Calculated properties

Q: What does PET-OMat-S (machine-learned potential) give for a free-standing 2D crystal of Nb2SnMoS8 (+0.8% uniaxial strain along a shortest lattice vector)?
A: The ΔE vs. the undeformed cell is 0.343 meV per atom and the uniaxial stress (tension positive) is 0.427 N/m.

Task: estimate the GGA-PBEsol result for cubic Rb3Bi (+1.6% uniaxial strain along [110], other dimensions held).
Answer: ΔE vs. the undeformed cell 0.723 meV per atom and uniaxial stress σ (positive in tension) 0.346 GPa

Task: estimate the LDA result for orthorhombic GeSc2Se2Te2 (Imm2, no. 44) (-2% biaxial strain in the (001) plane).
Answer: ΔE vs. the undeformed cell 12.34 meV per atom and average in-plane normal stress (+ tensile, − compressive) -3.978 GPa

Q: What does r2SCAN+D3(BJ) give for trigonal SnGeSSe3 (P3m1, no. 156) (-2.4% biaxial strain in the (0001) plane, other dimensions held)?
A: The ΔE vs. the undeformed cell is 15.30 meV per atom and the average in-plane normal stress (+ tensile, − compressive) is -4.447 GPa.

Task: estimate the PET-OMat-S (machine-learned potential) result for monoclinic Pt2PdNiGe4 (Pm, no. 6) (-4.5% uniaxial strain along [001], other dimensions held).
Answer: ΔE vs. the undeformed cell 18.95 meV per atom and uniaxial stress σ (positive in tension) -8.796 GPa

Q: What does PBEsol+D3(BJ) give for MgZnO2 (R3m) (-2.25% biaxial strain in the (10-10) plane)?
A: The ΔE vs. the undeformed cell is 6.936 meV per atom and the average in-plane normal stress (+ tensile, − compressive) is -4.118 GPa.

Task: estimate the r²SCAN result for Nb2AsP (Cc) (-0.8% biaxial strain in the (001) plane).
Answer: ΔE vs. the undeformed cell 2.704 meV per atom and average in-plane normal stress (+ tensile, − compressive) -3.069 GPa

Q: What does PET-MAD-S 1.6 (machine-learned potential) give for rhombohedral Ti6NbN7 (R-3m, no. 166) (-1.5% uniaxial strain along [0001])?
A: The ΔE vs. the undeformed cell is 1.815 meV per atom and the uniaxial stress σ (positive in tension) is -4.065 GPa.